formula & space group & method & mean atomic volume [Å3/atom] \\
\hline
B4N2PAs & P3m1 & MS-B86bl & 9.4 \\